Simulation summary

We ran r²SCAN on Mn3Pd4Sn (I4/mmm) and found that its average Bader volume per Mn atom is 11.6 Å^3, its average Bader volume per Pd atom is 18.1 Å^3 and its average Bader volume per Sn atom is 17.2 Å^3.
When AuCaY2 (Cmcm) is calculated with r²SCAN, the average Bader volume per Ca atom is 17.3 Å^3, the average Bader volume per Y atom is 30.0 Å^3 and the average Bader volume per Au atom is 42.8 Å^3.